[LC-ωPBE-D3(BJ)/SMD//B3LYP-D4] aqueous-phase reaction of H2O with SiH2(SiH3)-SiH3 (Si cluster model) that breaks the Si-Si bond, direct mechanism in pure water, no adduct, 6 extra explicit H2O (remark: this method missed its lab check; in ωB97M-V/SMD it lies below a neighboring minimum, so is no barrier from that side): ΔG‡(TS2, H transfer) measured from the separated reactants at 25 °C = 121.1 kJ mol⁻¹
[r²SCAN-D4/SMD//B3LYP-D4] aqueous cleavage of the Ge-Ge bond of GeH3-GeH3 (a cluster model of germanium) by OH⁻ with N(CH3)4⁺, extra explicit H2O: 3, etchant: 1 mol/L, preassociated, pathway: direct, no adduct (remark: this method missed its lab check; a structure keeps a stray imaginary mode): ΔG‡(TS2, H transfer) measured from the separated reactants at 25 °C = 87.5 kJ mol⁻¹
[ωB97M-V/C-PCM//B3LYP-D4] cleavage of the Si-N bond in SiF3-NHSiH3 (a Si3N4 model cluster) by aqueous F⁻, 2 extra explicit H2O, [etchant] = 1 M, associative pathway (remark: this method missed its lab check; in ωB97M-V/SMD it lies below a neighboring minimum, so is no barrier from that side): Gibbs free energy of TS2 (Si–O bond formation) relative to the separated reactants at 25 °C = -17.9 kJ mol⁻¹
[r²SCAN-D4/SMD//B3LYP-D4] breaking of the silicon-silicon bond in SiH2(SiH3)-SiH3 (a molecular model of silicon) by the HF2⁻ ion in water, no further explicit waters, etchant at 1 mol/L, associative path (remark: this method missed its lab check; in ωB97M-V/SMD it lies below a neighboring minimum, so is no barrier from that side; with so few waters the separated reactants lie too high, so the etchant seems too reactive): G(TS2) − G(separated reactants) for the Si–Si bond-breaking step at 25 °C = 75.4 kJ mol⁻¹, ΔG‡ for H transfer via TS3 measured from the separated reactants at 25 °C = 73.2 kJ mol⁻¹
[ωB97M-V/C-PCM//B3LYP-D4] the aqueous oxidation of the Si-Si bond of Si(OH)3-Si(GeH3)3 (a cluster model of SiGe) by peracetic acid, 3 further explicit waters, etchant at 1 mol/L, multistep oxidation (remark: this method missed its lab check; in ωB97M-V/SMD it lies below a neighboring minimum, so is no barrier from that side): ΔG‡(TS2, H transfer) measured from the separated reactants at 25 °C = 62.9 kJ mol⁻¹
[ωB97M-V/C-PCM//B3LYP-D4] F⁻-induced Si–O bond scission in the SiO2 model cluster Si(OSiH3)F2-OSiH3 in water, no further explicit waters, etchant at 1 mol/L, associative path (remark: this method missed its lab check; no saddle was found, so a constrained structure stands in for it; in ωB97M-V/SMD it lies below a neighboring minimum, so is no barrier from that side; with so few waters the separated reactants lie too high, so the etchant seems too reactive): Gibbs free energy of TS2 (Si–O bond cleavage) relative to the separated reactants at 25 °C = 46.2 kJ mol⁻¹
[ωB97M-V/C-PCM//B3LYP-D4] neutral aqueous hydrolysis of Si(OH)3-F at the Si–F bond, model with 6 extra explicit waters, reacting associatively in pure water (remark: this method missed its lab check; in ωB97M-V/SMD it lies below a neighboring minimum, so is no barrier from that side): ΔG‡(TS2, H transfer) measured from the separated reactants at 25 °C = 41.3 kJ mol⁻¹
[ωB97M-V/SMD//B3LYP-D4] the aqueous oxidation of the Al-N bond of Al(OH)2(H2O)-NH2 (a cluster model of AlN) by H2O2, 3 further explicit waters, etchant at 1 mol/L, multistep oxidation (remark: this method missed its lab check; probably too high, as this functional overestimates saddles with a long O-O bond; includes the metal's uptake of water; the metal may hold too few waters): Gibbs free energy change from the free reactants to the second transition state (N–O bond forms as the Al–N and O–O bonds break and hydrogen is transferred) at 25 °C = 150.7 kJ mol⁻¹
[r²SCAN-D4/SMD//B3LYP-D4] aqueous-phase Ge-O bond scission by H3PO4 in the SiGe oxide model cluster Ge(OH)3-OSiH3, 2 extra explicit H2O, [etchant] = 1 M, associative pathway (remark: this method missed its lab check; in ωB97M-V/SMD it lies below a neighboring minimum, so is no barrier from that side): ΔG‡(TS2, H transfer) measured from the separated reactants at 25 °C = 23.0 kJ mol⁻¹
[r²SCAN-D4/SMD//B3LYP-D4] the aqueous cleavage of the Si-N bond of Si(NHSiH3)(NH2)2-NH2 (a cluster model of silicon nitride) by OH⁻ with N(CH3)4⁺, 3 further explicit waters, etchant at 1 mol/L, its parts already together, associative path (remark: this method missed its lab check; in ωB97M-V/SMD it lies below a neighboring minimum, so is no barrier from that side): ΔG‡(TS2, H transfer) measured from the separated reactants at 25 °C = 24.2 kJ mol⁻¹, G_rel of the 3rd TS (Si-N bond-breaking step, T = 25 °C, zero at isolated reactants) = 16.6 kJ mol⁻¹
[ωB97M-V/C-PCM//B3LYP-D4] aqueous Si–N bond cleavage in Si(NH2)(OH)2-NH2 (Si3N4 cluster model) by H2O with the assistance of NH3, 3 extra explicit H2O, [etchant] = 1 M, associative pathway (remark: this method missed its lab check; in ωB97M-V/SMD it lies below a neighboring minimum, so is no barrier from that side): ΔG‡(TS2, H transfer) measured from the separated reactants at 25 °C = 25.2 kJ mol⁻¹
[r²SCAN-D4/SMD//B3LYP-D4] wet-etch step in which HF2⁻, with NH4⁺ present, breaks the Si-Si bond of SiH2-Si on an edge of a ten-atom silicon cluster terminated by H (cluster model of the (100) Si face), in aqueous solution, associative mechanism, 3 additional explicit waters, preformed etchant complex at 1 mol/L (remark: this method missed its lab check; no saddle was found, so a constrained structure stands in for it): G(TS2) − G(separated reactants) for the Si–Si bond-breaking step at 25 °C = 108.0 kJ mol⁻¹
[ωB97M-V/C-PCM//B3LYP-D4] the aqueous cleavage of the Si-H bond of SiH(NH2)2-H (a cluster model of hydrogen-rich nitride or polysilazane) by water, 3 further explicit waters, in pure water, associative path (remark: this method missed its lab check; in ωB97M-V/SMD it lies below a neighboring minimum, so is no barrier from that side): ΔG‡ of TS2 (2 H transfers) measured from the separated reactants at 25 °C = 54.8 kJ mol⁻¹
[LC-ωPBE-D3(BJ)/SMD//B3LYP-D4] aqueous-phase oxidation of Al(OH)2(H2O)-SbH2 (a model cluster for AlSb) with H2O2 at the Al-Sb bond, 3 extra explicit H2O, [etchant] = 1 M, multistep oxidation pathway (remark: this method missed its lab check; includes the metal's uptake of water; the metal may hold too few waters): ΔG‡(TS2, H transfer) measured from the separated reactants at 25 °C = 22.0 kJ mol⁻¹, relative free energy of the third TS with respect to the separated reactants, Sb-O forms, Al-Sb breaks, O-O breaks and H transfers, 25 °C = 54.1 kJ mol⁻¹
[ωB97M-V/C-PCM//B3LYP-D4] aqueous scission of the yttrium–oxygen bond in YCl2(H2O)-OY(OH)2(H2O) (a molecular model for Y2O3) by HF in the presence of H3O⁺, 3 additional explicit water molecules, 1 M preassociated etchant, incoming ligand binds to the metal first (remark: this method missed its lab check; includes the metal's uptake of water; the metal may hold too few waters; forms with a further bridge, which can be much lower, were left out): Gibbs free energy of TS2 (Y–O bond cleavage) relative to the separated reactants at 25 °C = -262.6 kJ mol⁻¹, product-complex free energy at 25 °C, referenced to the free reactants = -289.6 kJ mol⁻¹